GeSi7 [R3m], neutral H_i, 32-atom simulation cell, Ge-rich chemical potentials | DFT (LDA) | E_form: 1.31 eV
HfZrTi2N4 [Pmmm], neutral Hf vacancy, 32-atom cell, from the pure elements | DFT-PBEsol | E_form: 4.13 eV
Sn3N4 [P31c], neutral V_N (site 3 of 4), 28-atom simulation cell, N-rich chemical potentials | DFT-PBEsol | E_form: 1.22 eV
Ta2Si [I4/mcm], neutral V_Si, 24-atom simulation cell, Si-rich chemical potentials | PET-OMAD-S (machine-learned potential) | E_form: 3.27 eV
ScInAlN3 [P3m1], neutral V_Al, pure-element reservoirs, 24-atom supercell | DFT (LDA) | E_form: 7.80 eV
In3GaP4 [P1], neutral In vacancy (site 2 of 3), 32-atom cell, from the pure elements | PBE+D3(BJ) (remark: doubtful: it includes the strain energy of another functional's geometry) | E_form: 4.01 eV
NbW3S8 [P-6m2], neutral V_S (site 2 of 4), pure-element reservoirs, 36-atom supercell | revPBE (remark: doubtful: it includes the strain energy of another functional's geometry) | E_form: 2.79 eV
MoN [P6_3/mmc], neutral V_Mo (site 2 of 2), 32-atom simulation cell, N-rich chemical potentials | revPBE (remark: doubtful: it includes the strain energy of another functional's geometry) | E_form: -1.15 eV
cubic Li2S, neutral V_Li, 48-atom simulation cell, S-rich chemical potentials | DFT-PBEsol | E_form: 1.35 eV
Hg4ZnTe5 [Cm], neutral Hg vacancy (site 4 of 4), 30-atom cell, from the pure elements | DFT-PBEsol (remark: doubtful: it includes the strain energy of another functional's geometry) | E_form: 1.80 eV
Al2PAs [P3m1], neutral V_As (site 3 of 3), pure-element reservoirs, 48-atom supercell | AM05 (remark: doubtful: it includes the strain energy of another functional's geometry) | E_form: 3.69 eV
CuPt-ordered Ga2AsSb [R3m], neutral Sb vacancy, 52-atom cell, from the pure elements | DFT-r2SCAN | E_form: 2.77 eV
wurtzite AlN [P6_3mc], neutral Al_i, 36-atom simulation cell, Al-rich chemical potentials | DFT (LDA) (remark: doubtful: it includes the strain energy of another functional's geometry) | E_form: 9.53 eV
Ga3As2P [I-4m2], neutral V_Ga (next to 2 As and 2 P), pure-element reservoirs, 30-atom supercell | DFT-PBE | E_form: 3.64 eV
Zn4TeSe3 [R3m], neutral Zn_Se (site 3 of 3), pure-element reservoirs, 32-atom supercell | DFT (LDA) (remark: doubtful: it includes the strain energy of another functional's geometry) | E_form: 3.75 eV
Mo2Se3Te [P3m1], neutral Se-on-Te antisite, under -1.5% of biaxial strain in the (0001) plane, 24-atom cell, from the pure elements | SevenNet-0+D3(BJ) (machine-learned potential) | E_form: -0.95 eV